According to PBE0-D3(BJ)//ωB97X-D3(BJ), the gas-phase reaction MoOF4 + Si(NH2)(OSiH3)3 → MoO(NHSi(OSiH3)3)F3 + HF (second reactant: a molecular model of an amino group on oxide; surface modeled: silicon oxynitride) (remark: not checked against measurements) has an activation enthalpy at 298 K (from separated reactants, singlet path) of 16.4 kJ/mol.

According to ωB97M-V//ωB97X-D3(BJ), the gas-phase dissociation SiHMe(OEt)2⁺ → SiMe(OEt)2⁺ + H (remark: not checked against measurements) has a dissociation energy at 0 K of 0.32 eV.

At the harmonic transition-state theory on rev-vdW-DF2 level, the reaction Ta((CH3)3CN)(N(CH3)2)3(NH2)* → Ta((CH3)3CN)(N(CH3)2)2(NH2)* + N(CH3)2* on N-terminated ε-TaN(10-11) (remark: this method missed its lab check on barriers) shows a log10 of the forward rate constant in s⁻¹ (200 °C) of 5.4, a log10 of the forward rate constant in s⁻¹ (300 °C) of 6.5, a log10 of the forward rate constant in s⁻¹ (400 °C) of 7.3 and a log10 of the backward rate constant in s⁻¹ (300 °C, per site at unit coverages) of -6.3.

According to LAK on r2SCAN geometries, an In atom (bonded to 6 O at 2.11 to 2.40 Å) (the lower in coupling of 2 such) in amorphous In-Ga-Zn oxide (In:Ga:Zn = 5:1:3) (defect-free, quenched sample 1) (remark: such values missed their lab check, which had only other elements; a learned potential made the glass; the sign means little, as η is near 1) has a quadrupole coupling C_Q of ¹¹⁵In of -45 MHz.

According to ωB97M-V//ωB97X-D3(BJ), the gas-phase reaction MoO2Br2 + Si(OH)(CH3)(OSiH3)2 → MoO2(OSi(CH3)(OSiH3)2)Br + HBr (second reactant: a molecular model of a silanol beside a methyl; surface modeled: a low-k organosilicate) has a Eckart tunneling factor at the highest transition state (100 °C) of 1.3, a Eckart tunneling factor at the highest transition state (200 °C) of 1.2, a Eckart tunneling factor at the highest transition state (300 °C) of 1.1 and a Eckart tunneling factor at the highest transition state (400 °C) of 1.1.

According to r2SCAN + Boltzmann transport with a constant mean free path, Zr5InPb3 [P63/mcm, no. 193] (geometry optimized at the r²SCAN level) (remark: this method missed its lab check; the bands' parts of the mean Hall coefficient nearly cancel, so unequal scattering could change even its sign; so anisotropic that a polycrystal's value can lie far from the mean) has an ordinary weak-field Hall coefficient at 295 K (negative if electron-like) (field along a) of -2.26 ×10⁻¹⁰ m³/C, an ordinary weak-field Hall coefficient at 295 K (negative if electron-like) (field along c) of -4.21 ×10⁻¹⁰ m³/C and an ordinary weak-field Hall coefficient at 295 K (negative if electron-like) (averaged over directions) of -2.91 ×10⁻¹⁰ m³/C.

At the LC-ωPBE-D3(BJ)/SMD//B3LYP-D4 level, the aqueous oxidation of the Si-H bond of SiHF2-H by HO2⁻ (3 further explicit waters, etchant at 1 mol/L, multistep oxidation) (remark: this method missed its lab check) shows a Gibbs energy of the reactant complex relative to the separated reactants (25 °C) of 21.9 kJ/mol, a Gibbs energy of the first intermediate relative to the separated reactants (adduct, 25 °C) of -54.5 kJ/mol, a Gibbs energy of the second intermediate relative to the separated reactants (adduct, 25 °C) of 9.5 kJ/mol, a Gibbs energy of the third transition state relative to the separated reactants (Si-O forms and Si-O breaks, 25 °C) of 27.7 kJ/mol, a Gibbs energy of the third intermediate relative to the separated reactants (adduct, 25 °C) of 4.8 kJ/mol and a Gibbs energy of the fourth transition state relative to the separated reactants (4 H transfers, 25 °C) of 16.6 kJ/mol.

According to DFT (r2SCAN), an O atom (bonded to 1 In, 1 Ga and 1 Zn; 3.40 Å from the defect) at interstitial H (charge -1; as a hydroxyl; nearest metals Ga at 2.6 Å, In at 2.7 Å, In at 2.8 Å, In at 2.9 Å and Zn at 2.9 Å) in amorphous In-Ga-Zn oxide (In:Ga:Zn = 1:4:1) (remark: not checked against measurements; a learned potential made the glass; metals trap two of the electrons, and in HSE06 such forms are almost never as stable as charge +1; includes a lasting rearrangement of the glass; without the cell's charged background, about 0.2 eV higher per unit of positive charge; with the core hole its sign may differ) has an initial-state O 1s binding-energy shift (relative to its element's mean in the defect-free film) of -0.48 eV and an initial-state O 1s binding-energy shift (relative to the same atom without the defect) of -0.20 eV.

At the HSE06 ΔSCF on r2SCAN+rVV10 geometries level, an F atom (bonded to Si of the surface) of reacted F2 (split into F (on N) and F (on Si)) on β-Si3N4(0001) with 6.0 F and 6.0 NH per nm² (coverage = 0.67/nm2) (remark: not checked against measurements; other products may be lower) shows a core-level F 1s binding-energy shift (relative to F bonded to F in gaseous F2) of -5.36 eV.

At the PBE0-D3(BJ)//ωB97X-D3(BJ) level, the gas-phase dissociative electron attachment e⁻ + Sb(OEt)3 → Sb(OEt)2 + OEt⁻ (remark: not checked against measurements) shows a thermochemical threshold energy at 0 K of 1.58 eV.

At the PBEsol ΔSCF on r2SCAN+rVV10 geometries level, a surface Hf atom (bonded to 7 O; 3.3 Å below the surface's top heavy atom; one of 2 alike) of amorphous HfO2 bearing 6.7 OH groups per square nanometer (remark: its lab check passed, but had no case like this; one small patch, and a learned potential made the glass; less sure for a transition metal in a compound) shows a core-level Hf 4f7/2 binding-energy shift (relative to the substrate's own line) of 0.19 eV.

According to harmonic transition-state theory on RPBE//rev-vdW-DF2, the reaction Si(CH3)3(N(C(CH3)(NCH(CH3)2))(CH(CH3)2))* → Si(CH3)2(N(C(CH3)(NCH(CH3)2))(CH(CH3)2))* + CH3* on Cu(111) (remark: the surface itself rearranges) has a log10 of the backward rate constant in s⁻¹ (300 °C, per site at unit coverages) of -0.6 and a log10 of the reaction probability per collision from the gas (300 °C) of -36.9.

At the RPBE//r2SCAN+rVV10 level, a neutral Ga atom on Si's site in clean Si(001)-2×1 terminated by a monolayer of Sb (A = 2.36 nm² per surface cell) (remark: r2SCAN+rVV10 missed its lab check) shows a segregation energy from the ninth atomic layer to the second atomic layer (negative if favourable) of -0.46 eV, a segregation energy from the ninth atomic layer to the third atomic layer (between the dimer rows) (negative if favourable) of -0.30 eV, a segregation energy from the ninth atomic layer to the fourth atomic layer (between the dimer rows) (negative if favourable) of -0.19 eV, a segregation energy from the ninth atomic layer to the fourth atomic layer (under a dimer row) (negative if favourable) of 0.09 eV and a segregation energy from the ninth atomic layer to the sixth atomic layer (negative if favourable) of -0.01 eV.

At the DFT (r2SCAN) level, an O atom (bonded to 2 In and 1 Ga; 2.49 Å from the defect) at an O vacancy (charge +2; the missing O was bonded to 1 In, 1 Ga and 2 Zn; nearest metals Zn at 1.8 Å, In at 2.1 Å, Zn at 2.5 Å, Ga at 2.7 Å and Zn at 3.1 Å) in amorphous In-Ga-Zn oxide (In:Ga:Zn = 2:1:3) (remark: such values missed their lab check; a learned potential made the glass; includes a lasting rearrangement of the glass) shows a quadrupole coupling C_Q of ¹⁷O of 6.17 MHz and a field-gradient asymmetry η of 0.32.

At the DFT (r2SCAN) level, a Ga atom (neighbours O at 1.81, 1.85 and 1.87 Å; nearest metal Ga at 3.10 Å; 1.8 Å from the defect) with the most spin in its sphere at an O vacancy (charge +1; the missing O was bonded to 1 In, 1 Ga and 2 Zn; nearest metals Ga at 1.8 Å, Zn at 2.1 Å, Zn at 2.1 Å, In at 2.7 Å and In at 3.2 Å) in InGaZnO4 in the amorphous phase (remark: not checked against measurements; a learned potential made the glass; this method's Ga and In couplings were 30 to 70% too small in two measured radicals; the isotropic part lacks core polarization; this form is never the stable one in HSE06) shows an isotropic ⁶⁹Ga hyperfine coupling of 1215 MHz, a principal ⁶⁹Ga hyperfine value (smallest in size) of 1160 MHz, a principal ⁶⁹Ga hyperfine value (middle in size) of 1163 MHz and a principal ⁶⁹Ga hyperfine value (largest in size) of 1322 MHz.

According to rev-vdW-DF2, AlMe2Cl adsorbed on bare Ru(10-10) (coverage 1.09 per nm², intact) (remark: the same calculation in r2SCAN+rVV10 missed its lab check; counts from the monomer, though the vapour can be largely dimers; at best metastable, as a reacted form is lower in r2SCAN+rVV10) has an adsorption energy (negative if bound) of -2.66 eV.

At the DFT (PBEsol) level, B-doped wurtzite Al0.67Sc0.33N with B on 16.7% of cation sites ((0001) film, equibiaxial strain 0%, one SQS realization (Al24Sc16B8N48), single polarization domain) (remark: not checked against measurements) shows a piezoelectric constant e33 of 2.71 C/m², a piezoelectric constant e31 of -0.70 C/m², a piezoelectric constant e15 of -0.20 C/m² and a piezoelectric constant e31,f of a clamped film of -2.55 C/m².

At the r2SCAN-D4/SMD//B3LYP-D4 level, the aqueous cleavage of the Ge-F bond of [GeF5-F]²⁻ by acid hydrolysis with H3O⁺ (dissociative route in 1 M etchant with 3 extra explicit solvent waters) (remark: this method missed its lab check) shows a Gibbs energy barrier at 25 °C (largest rise from the reactants or any minimum reached first) of 68.1 kJ/mol and a log10 of the Eyring rate per bond in s⁻¹ (25 °C, 1 mol/L of etchant) of 0.9.

According to CCSD(T)//ωB97X-D3(BJ), the gas-phase dissociative electron attachment e⁻ + Ir(allyl)(CO) → Ir(CO) + allyl⁻ (remark: not checked against measurements) has a thermochemical threshold energy at 0 K of 2.55 eV.

According to RPBE//rev-vdW-DF2, the reaction Mo(CH2CHCH2)(CO)2* → Mo(CO)2* + CH2CHCH2* on Mo(321) (remark: this method puts whole depositions too far uphill) has a reaction energy (each species adsorbed separately) of -0.25 eV.

At the r2SCAN + Kubo-Greenwood on PBEsol geometries level, the amorphous phase of Mo60Si15N25 (static configuration from a melt quench) (remark: this method missed its lab check on glasses; a learned potential made the glass) shows a residual resistivity of 170 μΩ cm.

At the r2SCAN-D4//ωB97X-D3(BJ) level, the gas-phase formation of BClF2 and AlCl2F from BF3 and AlCl3 via ligand exchange (remark: not checked against measurements) shows a reaction enthalpy at 298 K of 39.5 kJ/mol.

According to B2GP-PLYP-D3(BJ)//ωB97X-D3(BJ), the gas-phase ion-pair formation e⁻ + ZnMe(SiMe3) → ZnMe⁻ + SiMe3⁺ + e⁻ (remark: not checked against measurements) has a thermochemical threshold energy at 0 K of 8.26 eV.

According to ωB97M-V/SMD//B3LYP-D4 with no outer waters, the aqueous conversion of [HfCl5(H2O)]⁻ (octahedral, singlet) to [HfCl5(H2O)2]⁻ (pentagonal bipyramidal, singlet) (reaction balanced with liquid water) (remark: not checked against measurements) has a standard Gibbs energy change at 25 °C of 20.8 kJ/mol.